First-principles data

BEEF-vdW run on InAlS3 (Cmc2_1, No. 36) finished: bulk modulus = 30 GPa